Computed values

Calculations on COH adsorbed on Ir(100) with optB88-vdW//rev-vdW-DF2 (remark: the same calculation in rev-vdW-DF2 missed its lab check) yield a formation energy (gas-phase references: CH4, H2O, H2) of 0.79 eV.
Calculations on Zr on Hf's site next to interstitial Cu in monoclinic HfO2 (P21/c) (charge +2, spin 1/2, about C1 symmetry, nucleus: Cu with 4 O at 1.90 to 1.91 Å and 2 Hf at 2.55 Å, part of the defect and with the most spin) with PBEsol on HSE06 geometries (remark: not checked against measurements) yield a ⁶³Cu quadrupole coupling constant CQ of 9.18 MHz.
With rev-vdW-DF2, we obtain for a sliding vdW homobilayer of GaS (0° twist, initial stacking AbbA BccB, final stacking AbbA CaaC) (layers pressed together at 8 GPa, registry given from bottom to top, anions as capital letters) (remark: not checked against measurements; this method probably binds layers somewhat too strongly) a sliding barrier ΔE of 73.63 meV per unit cell and an interlayer sliding barrier per unit area of 6.558 meV/Å^2.
Calculations on Ti2N (P4_2/mnm, #136) (anti-rutile-type structure, in shear on (010) along [001], other stresses relaxed) with RPBE yield a true stress in shear at 18.4% strain of 19.3 GPa, a true stress in shear at 19.2% strain of 18.2 GPa and a true stress in shear at 21% strain of 17.9 GPa.
With ωB97M-V//ωB97X-D3(BJ) (ωB97X-V for some structures), we obtain for the bimolecular gas-phase exchange MoI4 + SiH2Cl2 → MoHI3 + SiHCl2I an Eckart tunnelling factor κ at 100 °C for the highest TS of 1, an Eckart tunnelling factor κ at 200 °C for the highest TS of 1, an Eckart tunnelling factor κ at 300 °C for the highest TS of 1 and an Eckart tunnelling factor κ at 400 °C for the highest TS of 1.
With binary-encounter-Bethe (BEB) theory on G0W0 levels//ωB97X-D3(BJ), we obtain for gaseous GaMe(NEt2) (name: (diethylamido)(methyl)gallium) (remark: not checked against measurements) an ionization rate constant Kiz for Maxwellian electrons at Te = 2 eV of 9.6e-16 m³/s, an ionization rate constant Kiz for Maxwellian electrons at Te = 3 eV of 5.9e-15 m³/s, an ionization rate constant Kiz for Maxwellian electrons at Te = 5 eV of 3.2e-14 m³/s and an ionization rate constant Kiz for Maxwellian electrons at Te = 10 eV of 1.6e-13 m³/s.
With rev-vdW-DF2, we obtain for the band of the Al-O stretch of OH bonded to Al and Zn (mixed with the Al-O stretch of OH bonded to Al and In; one mode per cell) at the reacting site after the step O-AlCl2* + H2O → O-AlCl(OH)* + HCl (earlier: AlCl3 monomer binds at O-H and loses Cl as HCl) on amorphous InGaZnO4 with 6.9 OH per nm² (1.2 nm² cell) (remark: such values missed their lab check in r2SCAN+rVV10; one small patch, and a learned potential made the glass; the product may have lower forms) a harmonic frequency of 652 cm^-1.
With HSE06 on r2SCAN geometries, we obtain for a Ga atom (bonded to 5 O at 1.84 to 2.09 Å) in a-GaZnO (Ga:Zn = 5:1) (quenched, defect-free, sample ID 8) (remark: such values missed their lab check; a learned potential made the glass) a ⁷¹Ga C_Q of -15.7 MHz.
Calculations on a Zn–vacancy defect pair (Zn_Ga–Va_N) in wurtzite GaN (charge +1, spin 1/2, about Cs symmetry, nucleus: Ga with 4 N at 1.93 to 1.98 Å, 3.08 Å from the atom with the most spin, mean of 2 alike) with PBEsol on HSE06 geometries (remark: this charge is never the stable one) yield an e²qQ/h for ⁶⁹Ga of 11.0 MHz and an integrated spin magnetization in the atom's Voronoi volume of 0.005 electrons.
Calculations on a F–Ti defect pair (F_O–Ti_Hf) in HfZrO4 (Pc, #7) (polar orthorhombic phase, Hf and Zr in alternate (001) planes, charge +2, spin 1/2, on the O site with 1 Hf and 2 Zr at a mean 2.11 Å, about C1 symmetry, nucleus: Zr with 7 O at 2.02 to 2.36 Å, 2.36 Å from the atom with the most spin) with PBEsol on HSE06 geometries (remark: hardly checked against measurements for such a metal; the isotropic part is numerically unsure by about 3 MHz; the isotropic part lacks core polarization) yield an isotropic hyperfine parameter a for zirconium-91 of 3.13 MHz.
Calculations on the etch step F(g) → F (on the site's neighbour Si), with the surface's Si-Si parted (the first reaction of F• near the Si-Si back bond of (*Ge)(*Si)(*SiF)SiF; Ge in place of one of the site's Si neighbours) on dimerized Si(100)-(2×1) with one terminal Si-F bond per dimer atom (A_cell = 1.18 nm²) with HSE06-D3(BJ)//r2SCAN+rVV10 with a ωB97M-V cluster correction (remark: not checked against measurements) yield an energy of reaction (infinitely separated reactants to product) of -3.17 eV.
With r2SCAN, we obtain for an O atom (bonded to 2 In and 1 Zn; 2.55 Å from the defect) at an O vacancy holding two H (charge 0; as two H on metals; the missing O was bonded to 2 In and 2 Zn; nearest metals Zn at 1.8 Å, In at 2.2 Å, In at 2.4 Å, Zn at 2.6 Å and Ga at 3.3 Å) in amorphous phase of In-Ga-Zn-O with 1:1:2 cation stoichiometry (remark: not checked against measurements; a learned potential made the glass; with the core hole its sign may differ) an initial-state oxygen 1s core-electron binding energy minus its mean value in the film without defects of -0.30 eV and a ΔEB(O 1s, initial state) with respect to the same site in the defect-free cell of -0.03 eV.
With LAK on r2SCAN geometries, we obtain for a Zn atom (bonded to 4 O; 3.97 Å from the defect) at an O vacancy holding one H (charge -1; as H on metal; the missing O was bonded to 2 In, 1 Ga and 1 Zn; nearest metals In at 1.8 Å, In at 2.2 Å, Ga at 2.4 Å, Zn at 2.8 Å and Zn at 3.4 Å) in amorphous phase of In-Ga-Zn-O with 2:1:3 cation stoichiometry (remark: such values missed their lab check; a learned potential made the glass; it may ionize in a larger cell; metals trap two of the electrons, and in HSE06 such forms are almost never as stable as charge +1; includes a lasting rearrangement of the glass) a ⁶⁷Zn quadrupole coupling C_Q (eQV_zz/h) of -21.4 MHz.
Calculations on Mo in place of one Al atom 2.9 Å below the Al-terminated NiAl(100) surface with RPBE on rescaled rev-vdW-DF2 geometries (remark: the same calculation in rev-vdW-DF2 missed its lab check on pure metals) yield a segregation energy E_seg with respect to the same type of site at a depth of 5.7 Å (negative if this site is favoured) of -0.20 eV.
With r2SCAN+rVV10//rev-vdW-DF2, we obtain for the reaction W(CH3)6(g) + (CH3)2NNH2(g) → W(s) + CH3NCH2(g) + HCN(g) + 5 CH4(g) (remark: this method missed its lab check, putting depositions too far uphill) a reaction energy (electronic) of -4.17 eV, a reaction free energy ΔG(T = 200 °C, pi = 1 bar for each gas) of -7.67 eV, a reaction free energy ΔG(T = 300 °C, pi = 1 bar for each gas) of -8.34 eV and a reaction free energy ΔG(T = 400 °C, pi = 1 bar for each gas) of -9.00 eV.
Calculations on missing O atom near the interface of a HfSiO4 film on Si(001) (0.4 Å into the amorphous HfSiO4 from interface 1, the upper (001) face of Si against HfSiO4, total charge +2, reaction: H in the O vacancy + H on a nearby anion → the vacancy + H2) with HISS (remark: one path at one site in one model; the reactants have a lower arrangement; not checked against measurements) yield an Ea,fwd of 1.08 eV and a reaction energy ΔEr (EFS − EIS) of 0.39 eV.
Calculations on a Ga–H defect pair (Ga_Al–H_i) in corundum (Al2O3) (0 charge state, S = 1/2, symmetry close to C3) with DD-PBE0 on HSE06 geometries (remark: this charge is never the stable one) yield a N↑ − N↓ summed over all Al atoms of 0.01 electrons, a N↑ − N↓ summed over all Ga atoms of 0.00 electrons, a N↑ − N↓ summed over all H atoms of 0.65 electrons and a N↑ − N↓ summed over all O atoms of 0.34 electrons.
Calculations on an In atom (bonded to 5 O; to 6 O without the defect; 2.52 Å from the defect) at an O vacancy (charge +2; the missing O was bonded to 3 In; nearest metals In at 2.1 Å, In at 2.2 Å, In at 2.5 Å, In at 3.4 Å and In at 3.8 Å) in non-crystalline In2O3 with r2SCAN (remark: not checked against measurements; a learned potential made the glass; without the cell's charged background, about 0.2 eV higher per unit of positive charge; with the core hole its sign may differ) yield an initial-state indium 1s core-electron binding energy minus its mean value in the film without defects of 0.28 eV and a ΔEB(In 1s, initial state) with respect to the same site in the defect-free cell of 0.68 eV.
With TASK on r2SCAN+rVV10 geometries, we obtain for a T-phase (P4mm) PbZr0.5Ti0.5O3 (001) layer between two grounded Pd (001) contacts (film of 17 cation planes with (Zr,Ti)O2 termination, ordered alloy, fcc Pd strained to match the film, sharp interfaces with a single domain) (remark: the same calculation in r2SCAN+rVV10 missed its lab check; sensitive to spin; includes any change in the interface's bonding) a change in electron barrier height on polarisation reversal (pointing away from the electrode minus towards it) of 1.38 eV.
Calculations on S on C's site next to Si on C's site in 4H-SiC (P63mc) (4H polytype, charge +2, C1 symmetry, local vibrational mode: the 3rd highest of 3, mainly a stretch of Si-Si, in a phonon gap) with HSE06 at r2SCAN's lattice (remark: its lab check passed, but had no case like this) yield a harmonic vibrational frequency of 651 cm^-1.
Calculations on an ordered monolayer of the alkyne C12H5F17 (R-C≡CH → RCC* + ½ H2, R = 1H,1H,2H,2H-perfluorodecyl) on bare Pt(111) (3 molecules per nm², 1 per cell) with rev-vdW-DF2 yield a number of tail bonds in the gauche conformation of 0 per cell, an average number of bonds between adsorbate and surface, Nb of 4 per molecule and an average C–Pt bond length (molecule–surface) of 2.06 angstrom.
With r2SCAN, we obtain for Pt substituting for Al in InAl3As4 (P-43m, #215) (alloy with an ordered atomic arrangement) (remark: this charge state isn't settled) a QTAIM charge of the Pt atom with the defect in the -1 charge state of -0.38 e.
Calculations on a Zr–vacancy defect pair (Zr_Al–Va_Al) in w-AlN (charge -1, spin 1/2, about C1 symmetry, nucleus: Zr with 5 N at 1.93 to 2.52 Å, part of the defect, 4.27 Å from the atom with the most spin) with PBEsol on HSE06 geometries (remark: the isotropic part is numerically unsure by about 3 MHz; the isotropic part lacks core polarization) yield an isotropic hyperfine parameter a for zirconium-91 of 0.14 MHz.
With r2SCAN+rVV10, we obtain for the reaction AsH2* → AsH* + H* (decomposition of an adsorbed fragment; the group's H moves to a surface As atom that is three or more bonds from its site) at two bonded surface atoms (Al-AsH2 and As-H) on otherwise uncovered (110) surface of AlAs (in-plane supercell area 1.36 nm²) a d(H–As) at the TS (bond formed) of 1.67 angstrom, a transition-state interatomic distance of the As–H bond broken in the reaction of 2.00 angstrom and a lower bound on the magnitude of the imaginary frequency at the transition state of 394 cm^-1.